Simulation summary

V2MoGe2 (P4/mbm), -1% biaxial strain in the (110) plane by HSEsol -> D(E) averaged from about 0.2 eV below to about 0.2 eV above E_F 0.519 states/eV per atom, E_strained − E_unstrained 3.205 meV per atom, mean in-plane normal stress in the tension-positive convention -3.848 GPa
Ba2Pd4AuP3 (P-4m2) by HSE06 -> cell volume per atom 19.8 Å^3/atom
tetragonal CoInScTi (P4mm, tetragonal) by LDA -> cell volume per atom 16.3 Å^3/atom
orthorhombic GaMgNiO₄ (Imma, orthorhombic), +0.5% biaxial strain in the (100) plane by PBEsol+DMFT -> theoretical band gap 0.00 eV
orthorhombic F₅LuSr (Immm, orthorhombic), on the lattice of SrScF5 by PBEsol (remark: doubtful) -> directional harmonic mean hole mass ⟨1/m_h*⟩⁻¹ 3.179 m0
trigonal ordered MoSe₀.₂₅Te₁.₇₅ (P3m1, trigonal), -3.6% biaxial strain in the (0001) plane by GLLB-SC -> CBM effective mass 0.48 m0
orthorhombic Au₃Ni₅ (Cmmm, orthorhombic) by HSE12s (remark: doubtful: the cell isn't fully relaxed) -> net spin moment 0.64 μB per atom
rhombohedral Sb₂Te₃Y₂ (R3̄m, rhombohedral) by r2SCAN+rVV10 -> theoretical band gap 0.00 eV